## Ge2SSe [P21/m], sheet, 3 layers
rev-vdW-DF2 results
mean distance to the closest neighbouring atom: 2.486 Å
distance between the outermost atomic planes: 13.38 Å
mean interlayer spacing ⟨d⟩: 5.376 Å

## LaNi2P2 [#139], (1 0 0) surface plane, thickness t = 8.0 Å
DFT (PBE) results
mean distance to the closest neighbouring atom: 2.363 Å
distance between the top and bottom atomic planes of the slab: 6.252 Å
smallest interatomic separation: 2.187 Å

## AuIn2, thin (111)-oriented layer, roughly 11 Å in thickness, outermost In sites occupied by Al
DFT (PBEsol) results
mean distance to the closest neighbouring atom: 2.777 Å
distance between the outermost atomic planes: 8.589 Å
substituent–host NN distance in the slab: 2.710 Å

## ordered PtGe0.5Si0.5 [#26], (0 1 0) surface plane, thickness t = 18.3 Å
DFT (PBE) results
mean distance to the closest neighbouring atom: 2.429 Å
distance between the top and bottom atomic planes of the slab: 16.80 Å
smallest interatomic separation: 2.341 Å

## Li2VAlO4 [#59], (1 0 0) surface plane, thickness t = 8.1 Å
DFT (PBEsol) results
mean distance to the closest neighbouring atom: 1.853 Å
distance between the top and bottom atomic planes of the slab: 6.327 Å
smallest interatomic separation: 1.764 Å

## ordered Zr0.5Ti0.5O2 [#11], (0 1 0) surface plane, thickness t = 5.8 Å
DFT (PBEsol) results
mean distance to the closest neighbouring atom: 1.855 Å
distance between the top and bottom atomic planes of the slab: 5.119 Å
smallest interatomic separation: 1.797 Å

## CaSO4 [#216], (1 1 0) surface plane, thickness t = 6.0 Å
DFT (PBEsol) results
mean distance to the closest neighbouring atom: 1.601 Å
distance between the top and bottom atomic planes of the slab: 2.847 Å
smallest interatomic separation: 1.480 Å

## ScGe [#63], (0 0 1) surface plane, thickness t = 5.6 Å
DFT (PBEsol) results
mean distance to the closest neighbouring atom: 2.661 Å
distance between the top and bottom atomic planes of the slab: 4.005 Å
smallest interatomic separation: 2.540 Å

## ZrB12 [#225], (0 0 1) surface plane, thickness t = 3.7 Å
DFT (PBEsol) results
mean distance to the closest neighbouring atom: 1.747 Å
distance between the top and bottom atomic planes of the slab: 2.464 Å
smallest interatomic separation: 1.646 Å

## Sc2Ni2In [#127], (1 0 0) surface plane, thickness t = 10.6 Å
DFT (PBEsol) results
mean distance to the closest neighbouring atom: 2.574 Å
distance between the top and bottom atomic planes of the slab: 9.196 Å
smallest interatomic separation: 2.488 Å

## wurtzite AlAs, (10-10) surface plane, thickness t = 6.9 Å
DFT (PBEsol) results
mean distance to the closest neighbouring atom: 2.409 Å
distance between the top and bottom atomic planes of the slab: 5.144 Å
smallest interatomic separation: 2.370 Å

## Bi-I, (11-20) surface plane, thickness t = 6.9 Å
DFT (PBE) results
mean distance to the closest neighbouring atom: 2.953 Å
distance between the top and bottom atomic planes of the slab: 4.300 Å
smallest interatomic separation: 2.857 Å

## FeNi2 [#10], (0 0 1) surface plane, thickness t = 12.1 Å
DFT (PBEsol) results
mean distance to the closest neighbouring atom: 2.437 Å
distance between the top and bottom atomic planes of the slab: 10.09 Å
smallest interatomic separation: 2.414 Å

## B2 CoFe [#221], (1 1 0) surface plane, thickness t = 15.8 Å
DFT (PBEsol) results
mean distance to the closest neighbouring atom: 2.399 Å
distance between the top and bottom atomic planes of the slab: 13.92 Å
smallest interatomic separation: 2.326 Å

## Ba3GaN3, (0001) film, about 8 Å thick (on the ordered crystal's own axes), with Al for the outermost Ga
DFT (PBEsol) results
mean distance to the closest neighbouring atom: 2.207 Å
distance between the outermost atomic planes: 5.716 Å
substituent–host NN distance in the slab: 1.861 Å

## Ga2AlNP2 [#44], (1 0 0) surface plane, thickness t = 5.4 Å
DFT (PBEsol) results
mean distance to the closest neighbouring atom: 2.115 Å
distance between the top and bottom atomic planes of the slab: 4.324 Å
smallest interatomic separation: 1.876 Å

## NiPS3 [C2/m], sheet, 2 layers
PBE+D3(BJ) results
remark: not the ground state
mean distance to the closest neighbouring atom: 2.126 Å
distance between the outermost atomic planes: 9.238 Å
mean interlayer spacing ⟨d⟩: 6.190 Å

## epsilon-Ti2N, (1 0 0) surface plane, thickness t = 5.0 Å
DFT (PBE) results
mean distance to the closest neighbouring atom: 2.022 Å
distance between the top and bottom atomic planes of the slab: 3.743 Å
smallest interatomic separation: 1.978 Å

## Si2CGe [#156], (11-20) surface plane, thickness t = 3.4 Å
DFT (PBEsol) results
mean distance to the closest neighbouring atom: 1.927 Å
distance between the top and bottom atomic planes of the slab: 2.877 Å
smallest interatomic separation: 1.771 Å

## InScO3 [#12], (1 0 0) surface plane, thickness t = 11.6 Å
DFT (PBE) results
mean distance to the closest neighbouring atom: 2.070 Å
distance between the top and bottom atomic planes of the slab: 10.12 Å
smallest interatomic separation: 2.000 Å

## scheelite LuVO4, (0 0 1) surface plane, thickness t = 8.2 Å
r2SCAN meta-GGA results
mean distance to the closest neighbouring atom: 1.810 Å
distance between the top and bottom atomic planes of the slab: 7.284 Å
smallest interatomic separation: 1.701 Å

## gamma-GaSe [R3m], sheet, 2 layers
PBE+D3(BJ) results
mean distance to the closest neighbouring atom: 2.468 Å
distance between the outermost atomic planes: 12.79 Å
mean interlayer spacing ⟨d⟩: 7.963 Å

## BaSi [#63], (0 0 1) surface plane, thickness t = 10.4 Å
DFT (PBE) results
mean distance to the closest neighbouring atom: 2.901 Å
distance between the top and bottom atomic planes of the slab: 8.982 Å
smallest interatomic separation: 2.393 Å

## MgCuAs [#129], (0 0 1) surface plane, thickness t = 12.6 Å
DFT (PBE) results
mean distance to the closest neighbouring atom: 2.634 Å
distance between the top and bottom atomic planes of the slab: 10.08 Å
smallest interatomic separation: 2.556 Å